## V4LiO5F7 [P1], element: V
r²SCAN+U+V results
mean Hubbard parameter U from r2SCAN linear-response calculations: 6.44 eV
mean linear-response V (metal–ligand, r2SCAN): 1.46 eV

## (110) Ag3NaO2 surface [Ibam]
DFT-r2SCAN results
E_surf: 0.6 J/m²

## Sc4AsTe3 [Cmmm]
DFT-r2SCAN results
ħω_p (r²SCAN): 2.96 eV
ρ(300 K) for 8 nm × 8 nm wire from r2SCAN: 57.7 μΩ·cm
ρ_ph(77 K) from Ziman's formula with r2SCAN: 7.23 μΩ·cm
electron transport lifetime τ_tr at 300 K (Drude model, r2SCAN): 12.4 fs
temperature coefficient of resistivity (TCR) due to electron-phonon scattering at 300 K, calculated with r2SCAN: 0.360 % per K
resistivity anisotropy ρ_max/ρ_min (r2SCAN): 1.68

## SnPbO4 [I-4]
DFT-r2SCAN results
ν of the most intense IR absorption: 679 cm⁻¹
integrated intensity of the strongest infrared band: 1496 km/mol per formula unit
total integrated infrared absorption intensity per unit volume: 29.00 km/mol per Å³
IR intensity ratio I_max/ΣI: 41 %
highest Γ-point phonon frequency without LO–TO splitting: 724 cm⁻¹

## AlSc3O [Pm-3m], spin-orbit: if heavy
DFT-r2SCAN results
r2SCAN logarithmically averaged phonon energy ħω_log, with the spin-orbit coupling correction if any: 25.2 meV
clean-limit λ_L (r2SCAN, SOC-corrected where applicable): 63 nm
clean-limit coherence length (r2SCAN, with any SOC correction): 684 nm
product λ⟨ω²⟩ of EPC constant and mean square phonon frequency in r2SCAN, with any SOC correction: 368 meV²

## VSbO5 [Cc]
r²SCANh results
formation energy per atom: -1.8 eV atom⁻¹

## CuIn5Te8 [P-42m]
r²SCAN+rVV10 results
shear modulus μ: 16 GPa
modulus of elasticity in tension: 41 GPa

## K2PtBr4 [P4/mmm]
DFT-r2SCAN results
net spin moment: 0.0 μ_B/atom

## La2Si3O9 [P6_3/m]
r²SCAN0 results
remark: without LO-TO splitting
maximum zone-center phonon frequency (no LO-TO splitting): 1109 cm⁻¹

## MgB4 [Pnma]
Boltzmann equation in r²SCAN results
relative coherence contribution to the lattice thermal conductivity at 300 K (BTE, r2SCAN): 4.05 %
κ_L,max/κ_L,min at 300 K (r2SCAN, BTE): 1.45
lowest principal lattice thermal conductivity at 300 K from the phonon Boltzmann equation with r2SCAN force constants: 11.78 W/m-K
mean relative phonon linewidth at 300 K (BTE, r2SCAN): 1.11 %
lattice thermal conductivity (κ_xx + κ_yy + κ_zz)/3 at 300 K (r2SCAN, BTE): 13.85 W/m-K
mean phonon thermal conductivity κ_ph at 300 K and 20 nm grain size calculated with the r2SCAN functional: 6.08 W/m-K

## NiUGe [Pnma]
DFT-r2SCAN results
mass per unit volume: 11.41 g/cm^3
energy relative to the most stable decomposition products: -61 meV per atom
cohesive energy: 5.19 eV atom⁻¹
D(E_F): 0.67 per eV per atom

## Hf2GeSi [Amm2]
DFT-r2SCAN results
net spin moment: 0.0 μ_B/atom

## wurtzite CdO, temperature: 300, mass of: O, mass: 45.0
Boltzmann equation in the hybrid HSE06, with O's mass set to 45 results
HSE06 Boltzmann-transport mean phonon thermal conductivity at 300 K with mass substitution on one element: 14.98 W/m-K
κ_L along the highest-κ_L direction with one element's mass modified (BTE, HSE06, 300 K): 16.52 W/m-K
smallest eigenvalue of κ_lat (HSE06, phonon BTE, T = 300 K, one element's mass altered): 14.21 W/m-K
ratio of maximum to minimum directional lattice thermal conductivity at 300 K from the Boltzmann transport equation with HSE06 and a modified atomic mass for one element: 1.16
average isotopically pure lattice thermal conductivity at 300 K (BTE, HSE06, atomic mass of one element changed): 15.25 W/m-K
mean frequency-normalised phonon broadening at 300 K from HSE06 Boltzmann transport with one element's atomic mass artificially changed: 1.63 %

## (01-12) Y2TeS2 surface [P-3m1]
r²SCAN+rVV10 results
E_surf: 0.7 J/m²

## Mn7F16 [R-3]
r²SCAN+U results
V/N: 14 Å³ per atom

## (210) β-NaFeO2-type SnMgN2 surface
r²SCAN+rVV10 results
remark: may be polar
E_surf: 2.1 J/m²